Simulation summary

We ran DFT-PBE on iron on the chromium site (FeCr) (next to 1 C) in Nb₂Cr₂CN (P4mm) (1 out of 8) and found that its density of states within about 0.4 eV of the Fermi energy is 0.503 states/eV per atom, its spin polarization near EF is 4.95 %, its total spin moment per cell is 1.41 μB and its highest spin magnetic moment among all atomic sites is 1.176 μB.

When PtNiSi₂ (Pmc2₁) is calculated with DFT-PBEsol, the density of states within about 0.4 eV of the Fermi energy is 0.250 states/eV per atom.

When Ta₄NbVN₆ (P6̄) is calculated with PET-OMAD-S (machine-learned potential), the formation energy per atom is -1.27 eV atom⁻¹.

We ran DFT-PBE on TiWMo2Al12 (P-1) (remark: doubtful: the cell and its end members may not have kept one structure) and found that its energy relative to the composition-weighted average of TiMoAl₆ and WMoAl₆ in their C2/m forms is -14.82 meV atom⁻¹.

We ran DFT-PBEsol on bcc Fe (0 0 1) (slab thickness = 9.8 Å) and found that its density of states within about 0.2 eV of the Fermi energy is 1.200 states/eV per atom, its spin polarization near EF is -7.54 % and its highest spin magnetic moment among all atomic sites is 2.876 μB.

When Pd4ZnAl (Pmn21) is calculated with PET-MAD-S 1.6 (machine-learned potential) (remark: without LO-TO splitting), the ω_max(Γ) is 301 1/cm.

When NaBaP (101̄0) (P6̄2m) (slab thickness = 13.6 Å) is calculated with DFT-PBE, the conduction band minimum below the vacuum level is 1.78 eV.

When Ga2Al2SbAs3 (Cm) is calculated with DFT-PBE, the formation energy per atom is -0.34 eV atom⁻¹.